DFT results

## trigonal In$_3$W$_4$Se$_{11}$ in P$\bar{3}$
the study of doping limits (r2SCAN+rVV10, against HSE06's band edges) results
E$_F$ − E$_V$ at the p-type doping limit: -1.40 eV

## monoclinic Pb$_2$PtSn$_3$O$_{12}$ in P2/c
the study of doping limits (r2SCAN+rVV10, against HSE06's band edges) results
E$_F$ − E$_V$ at the p-type doping limit: 0.02 eV
upper limit of the Fermi level under n-type doping, measured down from the CBM: -1.47 eV

## orthorhombic PbO (lead monoxide) in Cmcm
the study of doping limits (r2SCAN+rVV10, against HSE06's band edges) results
E$_F$ − E$_V$ at the p-type doping limit: 0.10 eV
upper limit of the Fermi level under n-type doping, measured down from the CBM: 0.29 eV

## cubic Ba$_2$CaSeO$_6$ in Fm$\bar{3}$m
the study of doping limits (r2SCAN, against HSE06's band edges) results
E$_F$ − E$_V$ at the p-type doping limit: 0.89 eV
upper limit of the Fermi level under n-type doping, measured down from the CBM: 1.54 eV
lower of the n-type and p-type doping limits: 0.89 eV

## orthorhombic HgZnBeTe$_3$ in C222$_1$
the study of doping limits (r2SCAN+rVV10, against HSE06's band edges) results
E$_F$ − E$_V$ at the p-type doping limit: -0.55 eV
upper limit of the Fermi level under n-type doping, measured down from the CBM: 0.77 eV

## tetragonal barium cyanamide
the study of doping limits (r2SCAN, against HSE06's band edges) results
E$_F$ − E$_V$ at the p-type doping limit: 1.58 eV
upper limit of the Fermi level under n-type doping, measured down from the CBM: -0.46 eV

## orthorhombic KNa$_2$As in Pmmn
the study of doping limits (r2SCAN, against HSE06's band edges) results
E$_F$ − E$_V$ at the p-type doping limit: -0.21 eV
upper limit of the Fermi level under n-type doping, measured down from the CBM: -0.81 eV

## hexagonal Cu$_7$InAl$_6$O$_{14}$ in P6$_3$/m
the study of doping limits (r2SCAN, against HSE06's band edges) results
E$_F$ − E$_V$ at the p-type doping limit: -0.55 eV

## rhombohedral barium titanium oxide
the study of doping limits (r2SCAN, against HSE06's band edges) results
E$_F$ − E$_V$ at the p-type doping limit: 1.04 eV
upper limit of the Fermi level under n-type doping, measured down from the CBM: -0.58 eV

## monoclinic Li$_2$Mg$_3$Ge$_2$Se$_8$ in Pc
the study of doping limits (r2SCAN, against HSE06's band edges) results
E$_F$ − E$_V$ at the p-type doping limit: 1.18 eV
upper limit of the Fermi level under n-type doping, measured down from the CBM: 1.08 eV
lower of the n-type and p-type doping limits: 1.08 eV

## monoclinic La$_2$O$_2$(O$_2$) in C2/m
the study of doping limits (r2SCAN, against HSE06's band edges) results
E$_F$ − E$_V$ at the p-type doping limit: 0.51 eV
upper limit of the Fermi level under n-type doping, measured down from the CBM: 2.99 eV

## tetragonal ordered In$_{0.75}$Ga$_{0.25}$N in I$\bar{4}$2m
the study of doping limits (r2SCAN+rVV10, against HSE06's band edges) results
E$_F$ − E$_V$ at the p-type doping limit: 0.10 eV
upper limit of the Fermi level under n-type doping, measured down from the CBM: -2.65 eV

## NaLaTiO4 in P4/nmm
the study of doping limits (r2SCAN, against HSE06's band edges) results
E$_F$ − E$_V$ at the p-type doping limit: 1.72 eV

## monoclinic ScIn$_7$O$_{12}$ in C2/c
the study of doping limits (r2SCAN, against HSE06's band edges) results
E$_F$ − E$_V$ at the p-type doping limit: 0.92 eV
upper limit of the Fermi level under n-type doping, measured down from the CBM: -1.56 eV

## orthorhombic Ba$_2$HfSe$_4$ in Cmce
the study of doping limits (r2SCAN+rVV10, against HSE06's band edges) results
E$_F$ − E$_V$ at the p-type doping limit: 0.14 eV
upper limit of the Fermi level under n-type doping, measured down from the CBM: -0.67 eV

## TaNCl2 in C2/m
the study of doping limits (r2SCAN+rVV10, against HSE06's band edges) results
E$_F$ − E$_V$ at the p-type doping limit: 1.64 eV
upper limit of the Fermi level under n-type doping, measured down from the CBM: -0.13 eV